First-principles data

LDA predicts that Sr2AuCuP2 (space group P-6m2) has a computed bandgap of 0.00 eV.
PBE0@PBE gives SrCaHf2O6 (space group P4/mmm) a computed bandgap of 6.28 eV.
r2SCAN+D3(BJ) gives tetragonal Au₅Al (space group P4/mmm) (+0.8% (001) biaxial strain) a computed bandgap of 0.00 eV.
HSE06 predicts that tetragonal LiCd₂GaS₄ (space group I4̄) has a computed bandgap of 3.03 eV.
evGW0@r2SCAN predicts that monoclinic C₈H₇NO₂ (space group P2₁) has a computed bandgap of 4.84 eV.
HSE06 predicts that rhombohedral Al₅CuSe₆S₂ (space group R3m) has a computed bandgap of 1.81 eV.
vdW-DF2 gives orthorhombic HfInSn (space group Cmcm) a computed bandgap of 0.00 eV.
HSEsol predicts that monoclinic Sb₂AsS₂ (space group C2/m) (+0.75% (001) biaxial strain) has a computed bandgap of 0.55 eV.
HSE12s predicts that tetragonal TaIrNi₂ (space group P4/mmm) (in the TaCoNi₂ lattice) has a computed bandgap of 0.00 eV.
PBEsol gives Hf2CoPd3Ge3 (space group Amm2) (on the lattice of Ti2CoPd3Ge3) a computed bandgap of 0.00 eV.
PBEsol+SOC gives tetragonal VFeNi₂ (space group P4/mmm) (remark: doubtful) a computed bandgap of 0.00 eV.
HSE03+SOC gives C10H8Br2I2Sb2Pt (space group P-1) a computed bandgap of 0.00 eV.